Computed values

Q: What does HISS give for O_i in a-InGaZnO₄ (at a site where it rests at charge 0 as a peroxide ion, with O bonded to Ga at 1.85 Å, In at 2.28 Å, In at 2.29 Å, and O bonded to Zn at 1.96 Å, In at 2.22 Å, Fermi level at the conduction band minimum, against ½O2) (remark: a learned potential made the glass; not checked against measurements, and a related check on crystals missed; a single hole may be bound too weakly; one site in one model)?
A: The charged-state formation energy (q = -1) is 0.16 eV.

Task: estimate the r2SCAN with HSE06 band edges result for the point defect Cu_{Li} in ferroelectric LiTaO₃ (R3c, no. 161) (under the most favourable growth conditions for the dopant, Δμ_Cu = 0 eV and Δμ_Li = -3.07 eV relative to the elemental phases) (remark: not checked against measurements).
Answer: formation energy at the VBM for charge state +4 -5.63 eV, formation energy at the VBM for charge state +3 -5.09 eV, formation energy at the VBM for charge state +2 -4.40 eV, formation energy at the VBM for charge state +1 -2.46 eV, formation energy at the VBM for charge state 0 0.48 eV and defect formation energy with EF halfway between the VBM and CBM 0.26 eV

Q: What does transition-state theory on r2SCAN+rVV10 give for the reaction O-H* + HfCl4 → O-HfCl3* + HCl at a full inhibitor layer of aniline (bound by aniline + OH* → C6H6N* + H2O; 2.7 per nm²), less one molecule per cell, on amorphous TiO₂ surface with an OH density of 4.1 nm⁻² (A = 1.46 nm², P = 10 Pa) (remark: not checked against measurements; one patch of a glass that a learned potential made; with estimated vibrations)?
A: The log10 of the site-normalized net reaction rate in s⁻¹ at 150 °C, with competing channels neglected is 1.9, the log10 of the site-normalized net reaction rate in s⁻¹ at 250 °C, with competing channels neglected is 3.9 and the log10 of the site-normalized net reaction rate in s⁻¹ at 350 °C, with competing channels neglected is 4.1.

Task: estimate the HSE06//r2SCAN+rVV10 result for the removal of one surface atom as SiBr(g) on Br/Si(100), coverage 1.7 Br nm⁻², adsorbed on the clean p(2×2) buckled-dimer reconstruction (cell area 1.18 nm²) (remark: not checked against measurements; an upper bound).
Answer: E_removal (easiest site found, any ligands from the surface) 5.86 eV

Q: What does optB88-vdW//rev-vdW-DF2 give for the reaction [RuF5]2(g) + 11/2 SiH4(g) → Ru2Si3(s) + 5/2 SiF4(g) + 11 H2(g) (remark: this method missed its lab check, putting depositions too far uphill)?
A: The ΔE_rxn (electronic) is -22.62 eV, the reaction Gibbs energy at 200 °C with all gaseous species at partial pressures of 1 bar is -26.38 eV, the reaction Gibbs energy at 300 °C with all gaseous species at partial pressures of 1 bar is -27.09 eV and the reaction Gibbs energy at 400 °C with all gaseous species at partial pressures of 1 bar is -27.83 eV.

Task: estimate the DFT-HSE06 result for the (Si_{Hf} + C_{O}) complex in ferroelectric orthorhombic HfO₂ (charge-state-specific ground-state geometry) (remark: not checked against measurements).
Answer: (1+/2−) charge transition level above the VBM 3.58 eV, pressure coefficient of ε(+1/-2) − EV 11 meV/GPa and rate of change with pressure of EC − ET for the (+1/-2) level -2 meV/GPa

Q: What does ωB97M-V/C-PCM//B3LYP-D4 give for Ge–Si bond cleavage by aqueous HF₂⁻ in Ge(OSiH₃)₂(SiH₃)-SiH₃ (a cluster model of SiGe beneath its native oxide) (with 3 extra explicit water molecules and 1 M etchant, via an associative route) (remark: this method missed its lab check; the change with temperature is unreliable; rough, as its top isn't a saddle; ωB97M-V's barriers for Ge and SiGe are far above those from measured etch rates)?
A: The log10 of the pseudo-first-order Eyring rate constant per bond in s⁻¹ at 80 °C and 1 mol/L etchant is -10.6.

Q: What does scalar-relativistic LDA give for an isolated Rh⁰–In⁰ atom pair (lowest unrestricted SCF solution located) (remark: unlike r2SCAN's)?
A: The excess of α over β electrons at an interatomic distance of 0.4 Å is 2, the excess of α over β electrons at an interatomic distance of 0.45 Å is 2, the excess of α over β electrons at an interatomic distance of 1.2 Å is 0.00 and the excess of α over β electrons at an interatomic distance of 2.2 Å is 0.00.

Q: What does B2GP-PLYP-D3(BJ)//ωB97X-D3(BJ) give for dissociative electron attachment to gas-phase NbI₃ yielding I⁻ and NbI₂ (remark: not checked against measurements)?
A: The thermochemical threshold Eth(0 K) is 0.17 eV.

Q: What does transition-state theory on r2SCAN+rVV10 (no better than guessing on published processes) give for the initial uptake of bis(tert-butylimido)bis(dimethylamido)molybdenum after the inhibitor acetylacetone (enol) (100 Pa; a full layer wherever it stays) on bare Mo(110) versus amorphous Si3N4 with 4.3 NH2 and 4.3 NH per nm² (precursor at 10 Pa) (remark: this method missed its lab check on sticking probabilities; first steps on ideal surfaces, not a film's selectivity; one patch of a glass that a learned potential made; the slab has a lower form; this approach missed its lab check on selectivity; uptake on Mo(110) may be too low)?
A: The log10 of the uptake rate ratio of Mo(110) to Si₃N₄ at 150 °C is -48.7, the log10 of the uptake rate ratio of Mo(110) to Si₃N₄ at 250 °C is -39.6 and the log10 of the uptake rate ratio of Mo(110) to Si₃N₄ at 350 °C is -33.4.

Task: estimate the r2SCAN+rVV10//rev-vdW-DF2 result for the reaction IrCp(CO)2* + O* → Ir(CO)2* + cyclo[CH(O)CHCHCHCH]* on Ir(211) (remark: the same calculation in rev-vdW-DF2 missed its lab check; a pose with a barely broken bond is lower; a much lower path may exist; only an estimate, as no saddle converged).
Answer: activation barrier with respect to the separately adsorbed reactants 2.57 eV

Q: What does HSE06-D3(BJ)//r2SCAN+rVV10 give for the reaction O-H* + Hf(MeCp)2Me(OMe) → O-Hf(MeCp)2Me* + MeOH (Hf(MeCp)2Me(OMe) = methoxo(methyl)bis(methylcyclopentadienyl)hafnium) on amorphous Al₂O₃ surface with an OH density of 7.2 nm⁻² (supercell area of 2.22 nm²) (remark: r2SCAN+rVV10 missed its lab check on barriers; a lower path may exist; includes a rearrangement of the surface; one patch of a glass that a learned potential made; the slab has a lower form)?
A: The barrier height measured from the adsorbed state is 0.70 eV.

Task: estimate the r2SCAN + T-matrix and Boltzmann transport result for F on C's site in C (Fd-3m) (neutral, 1 unpaired electron, 1e20 defects/cm³) (remark: this method missed its lab check; leaves out scattering by the defect's spin or reorientation).
Answer: average rate of phonon scattering by defects at 4 THz from bond-stiffness changes alone 0.49 ns⁻¹, average rate of phonon scattering by defects at 6 THz from bond-stiffness changes alone 2.9 ns⁻¹, average rate of phonon scattering by defects at 8 THz from bond-stiffness changes alone 13 ns⁻¹, average rate of phonon scattering by defects at 12 THz from bond-stiffness changes alone 250 ns⁻¹, average rate of phonon scattering by defects at 16 THz from bond-stiffness changes alone 140 ns⁻¹ and average rate of phonon scattering by defects at 24 THz from bond-stiffness changes alone 120 ns⁻¹

Q: What does scalar-relativistic MP2 give for an isolated S⁰–Ca⁰ atom pair (lowest-lying state found, measured from the free-atom dissociation limit) (remark: not checked against measurements)?
A: The V(r = 0.45 Å) is 996.0 eV, the V(r = 0.5 Å) is 749.2 eV, the V(r = 0.6 Å) is 457.5 eV, the V(r = 0.7 Å) is 301.1 eV, the V(r = 0.8 Å) is 199.4 eV and the V(r = 0.9 Å) is 127.6 eV.

Q: What does LAK on r2SCAN geometries give for an O atom (bonded to 2 In and 2 Zn; 3.40 Å from the defect) at an O vacancy holding one H (charge -1; as H on metal; the missing O was bonded to 3 In and 1 Zn; nearest metals Zn at 1.9 Å, In at 2.2 Å, In at 2.6 Å, In at 3.1 Å and Zn at 3.7 Å) in amorphous 1:1:2 indium-gallium-zinc oxide (remark: such values missed their lab check; a learned potential made the glass; metals trap two of the electrons, and in HSE06 such forms are almost never as stable as charge +1; includes a lasting rearrangement of the glass; the sign means little, as η is near 1)?
A: The ¹⁷O quadrupole coupling constant (C_Q) is -1.47 MHz.

Task: estimate the RPBE result for the point defect Va_{Rh} in cubic Rh (Fm-3m, no. 225) (supercell size increased to 256 sites) (remark: the same calculation in r2SCAN missed its lab check on diffusion in compounds, but not in pure metals).
Answer: barrier height for migration 1.77 eV

Q: What does harmonic transition-state theory on RPBE//rev-vdW-DF2 give for the reaction C2H2* → CHC* + H* on Mo(110) precovered with 10.7 O per nm² (1.12 nm² cell) (remark: the layer has a lower arrangement that the search missed; the layer rearranges into a higher form than its reference, and a lower one may exist; any barrier to entering the layer is left out)?
A: The log10 of the reactive sticking coefficient at 300 °C, neglecting site blocking by the layer is 0.0.

Task: estimate the ωB97M-V//ωB97X-D3(BJ) result for gaseous Ga(SiH3)2⁻ (anion of: bis(silyl)gallium).
Answer: GS spin multiplicity 1

Q: What does B2GP-PLYP-D3(BJ)//ωB97X-D3(BJ) give for electron-impact polar dissociation of In(PH₃) gas to In⁻ + PH₃⁺ (remark: not checked against measurements; an atom's spin-orbit lowering may be too small)?
A: The thermochemical threshold Eth(0 K) is 9.59 eV.

Task: estimate the PW6B95-D3(BJ)//ωB97X-D3(BJ) result for the gas-phase reaction HfI4 + Si(OH)(NH2)3 → Hf(OSi(NH2)3)I3 + HI (second reactant: a molecular model of a silanol on nitride; surface modeled: silicon nitride) (remark: not checked against measurements; the new group bends back onto the metal, which a surface may not allow).
Answer: ΔHr(T = 298 K) -59.5 kJ mol⁻¹

Task: estimate the LAK + Landauer transport result for the fcc Cu(111) / 4 atomic planes of Mo2N (fcc metal with ordered N in half of its octahedral holes)(001) / fcc Cu(111) junction (films in order from the bottom, supercell of 10/3/10 surface cells, strained ≤ 2% to match, close-packed rows of each film at 14° then 14° to those of the film below, lower and upper leads as twin variants) (remark: the same calculation in r2SCAN missed its lab check on sharp joins of pure metals; an idealized interface).
Answer: resistance–area product (RA) 2.53 fΩ m², mean reflection coefficient for electrons 73.8 % and Landauer G/A 0.2918 ×10¹⁵ S/m²

Task: estimate the ωB97M-V/SMD//B3LYP-D4 result for the aqueous cleavage of the Si-O bond of Si(OH)3-OCH3 (a cluster model of deposited SiO2) by HF2⁻ (3 further explicit waters, etchant at 1 mol/L, an alternative to the lowest path found, associative path) (remark: this method missed its lab check).
Answer: Δ‡G at 25 °C (greatest increase from the reactants or any preceding local minimum) 57.5 kJ mol⁻¹

Task: estimate the r2SCAN + Landauer transport result for the Σ33 (225)[1-10] symmetric tilt grain boundary in CsCl-type IrAl (remark: this method missed its lab check on pure metals' clean boundaries; may not be converged).
Answer: resistance–area product (RA) 10.2 fΩ m², mean reflection coefficient for electrons 76.1 % and Landauer G/A 0.07437 ×10¹⁵ S/m²

Q: What does RPBE//rev-vdW-DF2 give for bond scission in adsorbed TiBr₃ yielding TiBr₂* + Br* on the Si/Ti-terminated (131) plane of the C54 polymorph of TiSi₂ (Miller indices for a < b < c)?
A: The activation energy (Ea) relative to the adsorbed reactant state is 0.62 eV.

Task: estimate the transition-state theory on r2SCAN+rVV10 result for the reaction Si-O + HF → Si-F + H-O of one molecule with one Si-O bond in non-crystalline SiO₂ (local geometry of one site selected for a low transition state: Si–O 1.62 Å, Si–O–Si 128°, 4 O nearest neighbours at the attacked Si, 2 Si at the leaving O) (remark: not checked against measurements; a learned potential made the glass; the highest of 2 saddles; no tunnelling or back reaction).
Answer: decadic logarithm of the kinetic prefactor in s⁻¹ with the zero-point vibrational term at 900 °C 12.0

Q: What does DFT-PBEsol give for wurtzite Al₀.₆₇Sc₀.₃₃N with 12.5% Be on the cation sublattice compensated by V_N on 4.17% of N sites (zero external stress, random alloy modelled by one Al₂₆Sc₁₆Be₆N₄₆ SQS)?
A: The piezoelectrically stiffened longitudinal sound velocity along the c axis is 8.15 km s⁻¹.

Task: estimate the RPBE on rescaled r2SCAN geometries result for a free-standing (112) nanofilm (thickness 0.66 nm) of tetragonal NbP (I4₁md, no. 109) (Nb-terminated upper face, dissimilar lower face, 6 atomic layers, I ∥ [1-10] at 300 K) (remark: not checked against measurements; functionals differ widely on its moments).
Answer: ballistic-limit G/W 3.48 G₀/nm, specific ballistic conductance Gb/A 0.409 ×10¹⁵ S/m², ballistic conductance per unit area normalised by its bulk value 5.97, ratio of electrical conductivity to that of the bulk for a common constant relaxation time 2.41 and majority-spin ballistic conductance fraction G_maj/(G_maj + G_min) 53 %

Q: What does B3LYP-D4/C-PCM give for the first intermediate in the aqueous cleavage of the Al-O bond of Al(OH)2(H2O)-OSi(OH)3 (a cluster model of a silicate of Al) by HCl (3 further explicit waters, etchant at 1 mol/L, its parts already together, a path on which the metal first binds the new group; at this point: with the bond whole and a new group other than water on the metal)?
A: The aluminum–oxygen separation along the bond to the leaving group is 1.727 Å, the internuclear separation R(Al–Cl) of the new bond is 2.164 Å and the ∠(new ligand–central atom–leaving group) is 111 degrees.

Q: What does ωB97M-V//ωB97X-D3(BJ) give for the gas-phase dissociation AsMe → As + CH3 (remark: not checked against measurements)?
A: The bond dissociation energy (BDE) at 0 K is 2.40 eV.

Q: What does scalar-relativistic r2SCAN give for an isolated pair of neutral P and Hg atoms (lowest electronic state found, classical scattering by the repulsive part of the potential, by centre-of-mass energy) (remark: not checked against measurements)?
A: The momentum transfer cross-section σmt at a collision energy of 100 eV is 4.16 Å², the momentum transfer cross-section σmt at a collision energy of 300 eV is 2.61 Å², the momentum transfer cross-section σmt at a collision energy of 1000 eV is 1.40 Å² and the momentum transfer cross-section σmt at a collision energy of 3000 eV is 0.707 Å².

Q: What does r2SCAN-D4//ωB97X-D3(BJ) give for gaseous Ir(CO)(PMe3) (name: carbonyl(trimethylphosphine)iridium) (remark: not checked against measurements)?
A: The ionisation energy (vertical) is 7.23 eV and the anion VDE is 1.71 eV.

Q: What does transition-state theory with Eckart tunneling on CCSD(T)//ωB97X-D3(BJ) give for the homogeneous gas-phase silylation step GeCl₄ + SiH₂Cl₂ → GeCl₃SiHCl₂ + HCl (remark: not checked against measurements; its basis overbinds saddles with such heavy atoms, so the barrier is probably too low)?
A: The log₁₀[k∞(100 °C)/(cm³ molec⁻¹ s⁻¹)] is -50.4, the log₁₀[k∞(200 °C)/(cm³ molec⁻¹ s⁻¹)] is -42.8, the log₁₀[k∞(300 °C)/(cm³ molec⁻¹ s⁻¹)] is -37.7 and the log₁₀[k∞(400 °C)/(cm³ molec⁻¹ s⁻¹)] is -34.2.